| crystal | symmetry | case | functional | remark | isotropic ²⁹Si hyperfine parameter A_iso [MHz] | ²⁹Si anisotropic hyperfine parameter b (with A∥ = a + 2b) [MHz] |
|---|---|---|---|---|---|---|
| c-silicon | - | N_Si-Zn_Si associate, charge 0, spin 1/2, about Cs symmetry, nucleus: Si with 4 Si at 2.36 to 2.38 Å, 3.86 Å from the atom with the most spin, mean of 2 alike | DD-PBE0 on HSE06 geometries | the isotropic part lacks core polarization | -9.71 | -4.18 |
| 4H-silicon carbide | - | Ta_i, 4H polytype, charge 0, spin 1/2, about C3v symmetry, nucleus: Si with 4 C at 1.86 to 2.00 Å and 1 Ta at 2.47 Å, 2.47 Å from the atom with the most spin, mean of 3 alike | r2SCAN on HSE06 geometries | the isotropic part lacks core polarization | 5.33 | -1.50 |
| β-silicon nitride | - | P_N, charge -1, spin 1/2, on the N site with 3 Si at a mean 1.74 Å, about C1 symmetry, nucleus: Si with 4 N at 1.72 to 1.80 Å and 1 Si at 2.45 Å, 2.45 Å from the atom with the most spin | DD-PBE0 on HSE06 geometries | this charge is never the stable one; the isotropic part lacks core polarization | -35.6 | -17.4 |
| zincblende GeSi | F-43m | B_Ge-Va_Si associate, an ordered alloy, charge -1, spin 1, about C3v symmetry, nucleus: Si with 4 Ge at 2.40 to 2.41 Å, 6.17 Å from the atom with the most spin, mean of 3 alike | PBEsol on HSE06 geometries | the ground state is unsure; the isotropic part lacks core polarization | -5.77 | -0.61 |